RPBE ΔSCF on r2SCAN+rVV10 geometries gives a surface Ru atom (bonded to 6 Al and 4 Ru, and to Cl of the adsorbate; 0.1 Å above the adsorbate-free surface's top heavy atom) beside intact adsorbed PCl3 on RuAl(110) (clean surface) (θ = 1.00 nm⁻²) (remark: its lab check passed, but had no case like this; at best metastable, as a reacted form is lower) a Ru 3d5/2 core-level shift with respect to the substrate line of 0.10 eV.